First-principles data

Pca2_1 Hf0.5Zr0.5O2 (111) slab in vacuum (2 cation layers), polar axis c, Hf and Zr in alternate planes, with 1 × (OH⁻ added on the positive face and H⁺ added on the negative face) per 45 Å² cell by one-shot HSE06 on r2SCAN+rVV10 orbitals and geometries (remark: not checked against measurements; sensitive to the arrangement of H) => IP − IP_bare (each from the bulk valence band edge and averaged over both faces) -0.47 eV
Pca2_1 HfO2 (101) slab in vacuum (8 cation layers), polar axis c, with 1 × (O added as a peroxide) on each face per 36 Å² cell by one-shot HSE06 on r2SCAN+rVV10 orbitals and geometries (remark: not checked against measurements; it may have no barrier to the lower form; only metastable) => IP − IP_bare (each from the bulk valence band edge and averaged over both faces) 1.19 eV
Pca2_1 ZrO2 (010) slab in vacuum (6 cation layers), polar axis c, with 4 H2O taken up on each face per 27 Å² cell by one-shot HSE06 on r2SCAN+rVV10 orbitals and geometries (remark: not checked against measurements; some molecules are loosely bound and turn easily; sensitive to the arrangement of H) => IP − IP_bare (each from the bulk valence band edge and averaged over both faces) -0.64 eV
freestanding 6-cation-layer (001) slab cleaved from bulk C2/m β-Ga2O3, indexed on a 12.2 × 3.0 × 5.8 Å cell, 2×1 cell, with 1 H2O taken up on each face per 37 Å² cell by one-shot HSE06 on r2SCAN+rVV10 orbitals and geometries (remark: not checked against measurements; sensitive to the arrangement of H) => IP − IP_bare (each from the bulk valence band edge and averaged over both faces) -2.55 eV